all-amorphous Al₂O₃-on-InGaZnO₄ stack, Ga atom (bonded to 3 O at 1.80 to 1.82 Å and 1 S at 2.25 Å; bonded to the added S; 1.0 Å into the amorphous InGaZnO4 from the interface) at an O vacancy with added S (charge 0; 1.6 Å into the amorphous InGaZnO4 from the interface) in a stack / HSE06 ΔSCF (remark: atoms' shifts narrowly missed their lab check; one small model of the interface) / Ga 2p BE shift (reference: mean peak position inside the amorphous InGaZnO₄, defect absent): -0.37 eV
amorphous gallium zinc oxide with an atomic Ga:Zn ratio of 1:1, Ga atom (with a share of the trapped electrons; neighbours O at 1.85, 1.86 and 1.94 Å; nearest metal Ga at 2.31 Å; 1.98 Å from the defect) at an O vacancy holding one H (charge -1; as H on metal; the missing O was bonded to 2 Ga and 1 Zn; nearest metals Ga at 1.4 Å, Ga at 2.0 Å, Zn at 2.0 Å, Ga at 3.3 Å and Ga at 3.5 Å) / LAK ΔSCF on r2SCAN geometries (remark: not checked against measurements; a learned potential made the glass; metals trap two of the electrons; includes a lasting rearrangement of the glass; without the cell's charged background, about 0.2 eV higher per unit of positive charge) / Ga 2p chemical shift in binding energy, referenced to the average of all Ga sites in the defect-free film: -0.65 eV